crystal, symmetry, system, method, remark, result
LiTaO3 (lithium tantalate), "C2/c, no. 15", -, GGA-PBE, doubtful, hole effective mass (harmonic mean over directions) 1.991 m0
W2MoSi6, C222, -1% uniaxial strain along [001], MACE-MPA-0 (machine-learned potential), -, cell volume per atom 13.4 A^3/atom
Cd1 Hg2 S1 Te2, "Imm2, no. 44", constrained to the Hg2ZnSTe2 lattice, RPBE+D3, -, theoretical VBM–CBM gap 0.00 eV
MgCdTe2, P-4m2, on the lattice of MgMnTe2, HSE06 hybrid DFT, -, theoretical VBM–CBM gap 2.55 eV
Hf1 Se1 Te1, "P-6m2, no. 187", -1% isotropic strain within the (0001) plane, r2SCAN+rVV10, doubtful, electronic density of states near the Fermi level (within about 0.2 eV) 0.250 states/eV per atom
As1 Ca3 O7 Ta1, "I4mm, no. 107", -, PBE+D3(BJ), -, unit cell dimension a 3.990 angstrom; unit-cell parameter c 20.60 angstrom; density 4.941 g/cm3; average nearest-neighbor distance 2.047 angstrom
ordered Ga0.5Al0.5Sb, "P-4m2, no. 115", -, GGA-PBE, -, theoretical minimum direct energy gap 0.357 eV
Hf1 O9 Pb3 Zr2, "Cmmm, no. 65", -, DFT-LDA, doubtful, hole effective mass (harmonic mean over directions) 0.465 m0